Calculated properties

According to r2SCANh, Hf3O8Sn (P2) has an electronic permittivity of 4.13, a lowest optical vibration at Γ of 111 cm⁻¹ and a highest vibration at Γ, with the longitudinal shift of 785 cm⁻¹.
At the r2SCANh level, langasite-type strontium tantalum gallium silicate shows an electronic permittivity of 3.12, a lowest optical vibration at Γ of 64 cm⁻¹ and a highest vibration at Γ, with the longitudinal shift of 1048 cm⁻¹.
At the HSE06, on the structure from r2SCAN level, CaFeOSe (Pnma) shows an electronic permittivity of 4.91.
According to DFT-r2SCAN, calcium-ferrite-type CaGa2O4 (Pnma) has an electronic permittivity of 3.96.
At the HSEsol level, Al2As4Ba3 (Pnma) shows an electronic permittivity of 8.44, a lowest optical vibration at Γ of 42 cm⁻¹ and a highest vibration at Γ, with the longitudinal shift of 382 cm⁻¹.
At the r2SCANh level, alpha-NbO2 (I41/a) shows an electronic permittivity of 7.55, a lowest optical vibration at Γ of 73 cm⁻¹ and a highest vibration at Γ, with the longitudinal shift of 819 cm⁻¹. As measured, it has an electronic permittivity of 7.2 (low-temperature phase (distorted rutile), in the basal plane, 298 K, IR reflectance oscillator fit).
At the HSE06, on the structure from r2SCAN+U level, CaO8V3 (P2_1/m) shows an electronic permittivity of 4.45.
At the DFT-r2SCAN level, Cd2GeP4Sn (I-4) shows an electronic permittivity of 10.78, a lowest optical vibration at Γ of 62 cm⁻¹, a highest vibration at Γ, with the longitudinal shift of 376 cm⁻¹ and a largest principal static permittivity of 13.41.
According to DFT-r2SCAN, hexagonal yttrium indate (P6_3cm) has an electronic permittivity of 4.05, a lowest optical vibration at Γ of 76 cm⁻¹, a highest vibration at Γ, with the longitudinal shift of 650 cm⁻¹ and a mean frequency of the polar vibrations of 282 cm⁻¹.
At the HSE06, on the structure from r2SCAN level, Gd6WO12 (R-3) shows an electronic permittivity of 4.14.
At the DFT-HSE06 level, thorutite (thorium titanate) shows an electronic permittivity of 4.61, a lowest optical vibration at Γ of 112 cm⁻¹ and a highest vibration at Γ, with the longitudinal shift of 832 cm⁻¹.
According to HSE06, on the structure from r2SCAN+U, O4WY (Cmmm) has an electronic permittivity of 4.47.
According to r2SCANh, O15Sr5Ta4 (P-3m1) has an electronic permittivity of 4.04, a lowest optical vibration at Γ of -118 cm⁻¹ and a highest vibration at Γ, with the longitudinal shift of 916 cm⁻¹.
According to HSE06, on the structure from r2SCAN, PbNi2V2O8 (I41cd) has an electronic permittivity of 4.82.
According to r2SCANh, tetragonal barium dioxide (I4/mmm) has an electronic permittivity of 3.25, a lowest optical vibration at Γ of 172 cm⁻¹ and a highest vibration at Γ, with the longitudinal shift of 936 cm⁻¹.
At the DFT-HSE06 level, O9Te2V2 (Fdd2) shows an electronic permittivity of 4.31, a lowest optical vibration at Γ of 29 cm⁻¹ and a highest vibration at Γ, with the longitudinal shift of 1072 cm⁻¹.
At the r2SCANh level, Al4CdP4Se (R3m) shows an electronic permittivity of 6.95, a lowest optical vibration at Γ of 43 cm⁻¹ and a highest vibration at Γ, with the longitudinal shift of 486 cm⁻¹.
According to DFT-r2SCAN, Ca3GaN3 (P63/m) has an electronic permittivity of 5.83, a lowest optical vibration at Γ of 135 cm⁻¹, a highest vibration at Γ, with the longitudinal shift of 672 cm⁻¹, a lowest polar vibration of 176 cm⁻¹ and a static birefringence of 0.
According to DFT-r2SCAN, AgReO4 (silver(I) perrhenate) (I4_1/a) has an electronic permittivity of 4.28, a lowest optical vibration at Γ of 64 cm⁻¹ and a highest vibration at Γ, with the longitudinal shift of 953 cm⁻¹.
According to DFT-HSE06, MgNa2O8Si3 (P2_1) has an electronic permittivity of 2.29, a lowest optical vibration at Γ of 68 cm⁻¹ and a highest vibration at Γ, with the longitudinal shift of 1180 cm⁻¹.
According to DFT-r2SCAN, zinc blende beryllium polonide has an electronic permittivity of 8.38, a lowest optical vibration at Γ of 424 cm⁻¹ and a highest vibration at Γ, with the longitudinal shift of 458 cm⁻¹.
At the DFT-r2SCAN level, Ce3GeO8 (I-42m) shows an electronic permittivity of 6.42, a lowest optical vibration at Γ of 96 cm⁻¹, a highest vibration at Γ, with the longitudinal shift of 697 cm⁻¹ and a mean frequency of the polar vibrations of 191 cm⁻¹.
According to DFT-r2SCAN, Cu2GeS2Te (Imm2) has an electronic permittivity of 11.92, a lowest optical vibration at Γ of 67 cm⁻¹, a highest vibration at Γ, with the longitudinal shift of 382 cm⁻¹ and a mean frequency of the polar vibrations of 195 cm⁻¹.
At the DFT-r2SCAN level, ordered Mg0.75Zn0.25O (Cm) shows an electronic permittivity of 3.09, a lowest optical vibration at Γ of 137 cm⁻¹, a highest vibration at Γ, with the longitudinal shift of 702 cm⁻¹ and a mean frequency of the polar vibrations of 453 cm⁻¹.
At the HSEsol level, chalcopyrite As2MgSn shows an electronic permittivity of 9.27, a lowest optical vibration at Γ of 65 cm⁻¹ and a highest vibration at Γ, with the longitudinal shift of 311 cm⁻¹.
According to DFT-r2SCAN, α-divanadium pentoxide has an electronic permittivity of 5.01, a lowest optical vibration of 66 cm⁻¹, a highest vibration at Γ, with the longitudinal shift of 1109 cm⁻¹, a largest principal refractive index of 2.43 and a largest principal Born charge of V of 6.62 e. Experimentally, it has an electronic permittivity of 4.
According to HSE06, on the structure from r2SCAN+U, Li2NiO8W2 (P-1) has an electronic permittivity of 4.18.
At the HSE06, on the structure from r2SCAN+U+rVV10 level, MnMoTeO6 (P21212) shows an electronic permittivity of 4.33.
At the HSE06, on the structure from r2SCAN+U level, CuNb2O6 (Pbcn) shows an electronic permittivity of 4.98.
According to r2SCANh, Ca3(BO3)2 (tricalcium borate) (R-3c) has an electronic permittivity of 2.92, a lowest optical vibration at Γ of 78 cm⁻¹ and a highest vibration at Γ, with the longitudinal shift of 1390 cm⁻¹.
According to r2SCAN0, BaY2F8 (BYF) (C2/m) has an electronic permittivity of 2.32, a lowest optical vibration at Γ of 77 cm⁻¹ and a highest vibration at Γ, with the longitudinal shift of 516 cm⁻¹.
According to DFT-HSE06, Al2VO5 (Cmcm) has an electronic permittivity of 3.89, a lowest optical vibration at Γ of 128 cm⁻¹, a highest vibration at Γ, with the longitudinal shift of 960 cm⁻¹, a largest principal Born charge of V of 5.87 e and a largest principal refractive index of 2.02.